## C2_ads → 2 C<sub>ads</sub> on TaSi<sub>2</sub>(10-12) (Si-term.)
harmonic transition-state theory on rev-vdW-DF2 results
remark: this method missed its lab check on barriers; the saddle has no imaginary mode on a rigid slab
log10(k<sub>1</sub>/s⁻¹), forward step, T = 200 °C: -0.1
log10(k<sub>1</sub>/s⁻¹), forward step, T = 300 °C: 2.2
log10(k<sub>1</sub>/s⁻¹), forward step, T = 400 °C: 3.9